Computed values

* breaking of the germanium-germanium bond in Ge(GeH$_{3}$)(OH)$_{2}$-GeH$_{3}$ (a molecular model of germanium) by liquid water, 3 further explicit waters, in pure water, associative path: PBE0-D3(BJ)/SMD//B3LYP-D4 (remark: this method missed its lab check) reactant-complex free energy at 25 °C, referenced to the free reactants 4.1 kJ mol⁻¹, free energy of intermediate 1 (adduct) at 25 °C with respect to the separated reactants 100.1 kJ mol⁻¹, Gibbs free energy of TS2 (Ge–Ge bond cleavage) relative to the separated reactants at 25 °C 129.7 kJ mol⁻¹, relative free energy of the bond-cleaved second intermediate bearing a new group on its center (25 °C, sum of isolated reactants set to zero) 123.8 kJ mol⁻¹, G$_{rel}$ of the product complex (25 °C, reference: infinitely separated reactants) 12.4 kJ mol⁻¹
* Si–C bond cleavage by HF in the low-k organosilicate cluster model Si(OH)$_{2}$F-CH$_{3}$ in aqueous solution, 3 further explicit waters, etchant at 1 mol/L, associative path: r2SCAN-D4/SMD//B3LYP-D4 (remark: this method missed its lab check) reactant-complex free energy at 25 °C, referenced to the free reactants 9.5 kJ mol⁻¹, first transition-state free energy with respect to infinitely separated reactants (silicon–fluorine bond formation and hydrogen transfer, 25 °C) 44.0 kJ mol⁻¹, free energy ΔG of the reaction intermediate referenced to infinitely separated reactants (adduct, 25 °C) 34.1 kJ mol⁻¹, TS2 free energy relative to the reactants at infinite separation (Si-C breaking, transfer of 2 H, T = 25 °C) 133.6 kJ mol⁻¹, G$_{rel}$ of the product complex (25 °C, reference: infinitely separated reactants) -95.0 kJ mol⁻¹
* the aqueous cleavage of the Si-C bond of Si(OH)3-CH2SiH3 (a cluster model of SiC or SiCO) by water, 3 further explicit waters, in pure water, associative path: ωB97M-V/SMD//B3LYP-D4 (remark: this method missed its lab check) reactant-complex free energy at 25 °C, referenced to the free reactants 11.3 kJ mol⁻¹, free energy ΔG of the reaction intermediate referenced to infinitely separated reactants (adduct, 25 °C) 111.0 kJ mol⁻¹, TS2 free energy relative to the reactants at infinite separation (Si-C breaking, transfer of 2 H, T = 25 °C) 183.2 kJ mol⁻¹, G$_{rel}$ of the product complex (25 °C, reference: infinitely separated reactants) -68.7 kJ mol⁻¹
* silicon–chlorine bond hydrolysis in SiH$_{3}$-Cl by liquid water, 3 further explicit waters, in pure water, associative path: r2SCAN-D4/SMD//B3LYP-D4 (remark: this method missed its lab check) reactant-complex free energy at 25 °C, referenced to the free reactants 19.2 kJ mol⁻¹, free energy ΔG of the reaction intermediate referenced to infinitely separated reactants (adduct, 25 °C) 12.8 kJ mol⁻¹, Gibbs free energy of TS2 (Si–Cl bond cleavage with H transfer) relative to the separated reactants at 25 °C 13.7 kJ mol⁻¹, G$_{rel}$ of the product complex (25 °C, reference: infinitely separated reactants) -13.9 kJ mol⁻¹